| crystal | space group | case | theory | density of states within about 0.4 eV of the Fermi energy [states/eV per atom] | spin polarization P close to the Fermi level [%] | cell spin magnetic moment [μB] | highest spin magnetic moment among all atomic sites [μB] |
|---|---|---|---|---|---|---|---|
| ScHfRuCo | P4mm | substitutional niobium impurity at the hafnium site (Nb_Hf), 1 in 8 | r2SCAN | 0.376 | 34.54 | 3.534 | 1.228 |